- α-Al2O3 [R-3c], Ga on Al's site next to Hf on Al's site, charge 0, spin 1/2, about C3 symmetry, nucleus: O with 2 Al at 1.80 Å and 1 Hf at 2.04 Å, 2.42 Å from the atom with the most spin, mean of 3 alike: r²SCAN on HSE06 geometries (remark: this charge is never the stable one) nuclear quadrupole coupling constant of ¹⁷O -2.85 MHz, spin density integrated over the atom's Voronoi cell 0.102 electrons
- monoclinic hafnia [P2_1/c], H–Nb defect pair (H_i–Nb_Hf), charge -1, spin 1/2, about C1 symmetry, nucleus: O with 2 Hf at 2.01 to 2.09 Å, 1 Nb at 2.10 Å and 1 H at 2.13 Å, 2.1 Å from the atom with the most spin: r²SCAN on HSE06 geometries nuclear quadrupole coupling constant of ¹⁷O -1.86 MHz, spin density integrated over the atom's Voronoi cell 0.035 electrons
- magnesia, vacancy–F defect pair (V_Mg–F_O), charge +2, spin 3/2, about C2v symmetry, nucleus: O with 5 Mg at 2.06 to 2.08 Å, 3.01 Å from the atom with the most spin, mean of 2 alike: r²SCAN on HSE06 geometries (remark: HSE06, which gave the structure, may spread the hole too far) nuclear quadrupole coupling constant of ¹⁷O -2.30 MHz, spin density integrated over the atom's Voronoi cell 0.221 electrons
- rutile stannic oxide [P4_2/mnm], N–Ga defect pair (N_O–Ga_Sn), charge -1, spin 1/2, about C2v symmetry, nucleus: O with 3 Sn at 2.04 to 2.09 Å, 2.71 Å from the atom with the most spin: r²SCAN on HSE06 geometries nuclear quadrupole coupling constant of ¹⁷O 5.96 MHz, spin density integrated over the atom's Voronoi cell 0.000 electrons
- α-quartz silicon dioxide [P3_221], K interstitial, charge 0, spin 1/2, about C1 symmetry, nucleus: O with 2 Si at 1.59 to 1.72 Å and 1 K at 2.46 Å, 1.72 Å from the atom with the most spin: r²SCAN on HSE06 geometries (remark: this charge is never the stable one) nuclear quadrupole coupling constant of ¹⁷O -5.67 MHz, spin density integrated over the atom's Voronoi cell 0.020 electrons
- monoclinic ZrO2 [P21/c], Pd on Zr's site, charge -1, spin 1/2, about C1 symmetry, nucleus: O with 1 Pd at 1.97 Å and 2 Zr at 2.06 to 2.09 Å, 1.97 Å from the atom with the most spin: r²SCAN on HSE06 geometries nuclear quadrupole coupling constant of ¹⁷O -6.32 MHz, spin density integrated over the atom's Voronoi cell 0.015 electrons
- bixbyite In2O3 [Ia-3], Cr on In's site, charge +2, spin 1/2, on the In site with 6 O at a mean 2.19 Å, about C2 symmetry, nucleus: O with 1 Cr at 1.82 Å and 3 In at 2.32 to 2.36 Å, 1.82 Å from the atom with the most spin, mean of 2 alike: HSE06 hybrid DFT (remark: the sign means little, as η is near 1) nuclear quadrupole coupling constant of ¹⁷O 3.67 MHz, EFG asymmetry (Vxx − Vyy)/Vzz 0.90
- ordered Hf0.5Zr0.5O2 [Pc], Si–N defect pair (Si_Hf–N_O), polar orthorhombic phase, Hf and Zr in alternate (001) planes, charge 0, spin 1/2, on the O site with 2 Hf and 1 Zr at a mean 2.11 Å, about C1 symmetry, nucleus: O with 2 Zr at 2.01 to 2.15 Å and 1 Hf at 2.17 Å, 2.91 Å from the atom with the most spin: r²SCAN on HSE06 geometries (remark: this charge is never the stable one; the sign means little, as η is near 1) nuclear quadrupole coupling constant of ¹⁷O 1.57 MHz
- cubic yttria [Ia-3], N–N defect pair (N_O–N_O), charge +3, spin 1/2, about C1 symmetry, nucleus: O with 4 Y at 2.27 to 2.33 Å, 2.96 Å from the atom with the most spin: r²SCAN on HSE06 geometries nuclear quadrupole coupling constant of ¹⁷O 1.18 MHz, spin density integrated over the atom's Voronoi cell 0.007 electrons
- orthorhombic disilicon dinitride oxide [Cmc2_1], N–F defect pair (N_O–F_O), charge +1, spin 1/2, about Cs symmetry, nucleus: O with 2 Si at 1.62 to 1.63 Å, 5.18 Å from the atom with the most spin, mean of 2 alike: r²SCAN on HSE06 geometries nuclear quadrupole coupling constant of ¹⁷O -4.99 MHz, spin density integrated over the atom's Voronoi cell 0.003 electrons
- rutile germania, Mo incorporated on the Ge sublattice, charge +1, spin 1/2, about D2h symmetry, nucleus: O with 2 Ge at 1.91 to 1.92 Å and 1 Mo at 1.92 Å, 1.92 Å from the atom with the most spin, mean of 2 alike: r²SCAN on HSE06 geometries nuclear quadrupole coupling constant of ¹⁷O 4.49 MHz, spin density integrated over the atom's Voronoi cell -0.007 electrons
- hafnon (hafnium orthosilicate), vacancy–La defect pair (V_O–La_Hf), charge 0, spin 1/2, about Cs symmetry, nucleus: O with 1 Si at 1.64 Å and 2 Hf at 2.11 to 2.32 Å, 3.29 Å from the atom with the most spin, mean of 2 alike: DD-PBE0 on HSE06 geometries (remark: this charge is never the stable one; the sign means little, as η is near 1) nuclear quadrupole coupling constant of ¹⁷O -3.03 MHz
- zinc(II) oxide, Mg–Ag defect pair (Mg_Zn–Ag_Zn), charge +1, spin 1, about C1 symmetry, nucleus: O with 1 Mg at 1.93 Å, 2 Zn at 1.98 to 2.00 Å and 1 Ag at 2.09 Å, 2.09 Å from the atom with the most spin: HSE06 hybrid DFT (remark: the sign means little, as η is near 1) nuclear quadrupole coupling constant of ¹⁷O 3.11 MHz, EFG asymmetry (Vxx − Vyy)/Vzz 0.97
- zircon-type ZrSiO4, H–La defect pair (H_i–La_Zr), charge +2, spin 1, about C1 symmetry, nucleus: O with 1 Si at 1.64 Å and 1 Zr at 2.09 Å, 6.8 Å from the atom with the most spin: r²SCAN on HSE06 geometries (remark: the defect's images may have set the spin's place) nuclear quadrupole coupling constant of ¹⁷O -7.27 MHz, spin density integrated over the atom's Voronoi cell 0.472 electrons
- rutile titania, Co incorporated on the Ti sublattice, charge 0, spin 1/2, about C1 symmetry, nucleus: O with 3 Ti at 1.92 to 2.01 Å, 4.05 Å from the atom with the most spin: PBEsol on HSE06 geometries (remark: a lower, rearranged state exists; the sign means little, as η is near 1) nuclear quadrupole coupling constant of ¹⁷O 1.01 MHz